First-principles data

Ac2SbTe in P4/mmm by r2SCAN => V/N 38.5 A^3/atom
Ti2ZnN in P63/mmc by r2SCAN => calculated density 5.59 g/cm^3, E_compound − E_competing phases 39 meV per atom, cohesive energy 5.05 eV per atom, Fermi-level density of states 0.47 per eV per atom
MnP-type PdGe in Pnma by r2SCAN+rVV10 => formation energy from the elements -0.43 eV per atom
double perovskite Sr2CaTeO6 by r2SCAN+U, scaled to measurement => r²SCAN+U emission energy E_em of Mn²⁺ 2.24 eV
TlAsO3 in Pbcm by r2SCAN+rVV10 => net magnetization 0.00 μB per atom
Nb3WB4 in Amm2 by r2SCAN => net magnetization 0.00 μB per atom
Mo5N6 in P63/mcm, (10-10) surface by r2SCAN => E_surf 2.79 J/m^2
HfO2: polar orthorhombic HfO2 with 1 Al added, and 1 Hf and 2 O removed, in charge state +1, structure 626bc5 by r2SCAN => energy difference ΔE with respect to the starting configuration 0.03 eV
Pd8B in Pmmm by r2SCAN => V/N 14.2 A^3/atom
IrSeI in F-43m by HSE06+D3 => calculated energy gap 2.06 eV
ordered ZrTa0.5Nb0.5 in Immm by r2SCAN+rVV10 => net magnetization 0.00 μB per atom
anorpiment (As2S3) in P-1, interstitial H by r2SCAN+rVV10, against HSE06's band edges => deepest defect energy level (above the VBM or below the CBM, whichever is closer) 1.24 eV, donor level below the CBM 1.24 eV, interstitial hydrogen acceptor energy E_A − E_V 1.40 eV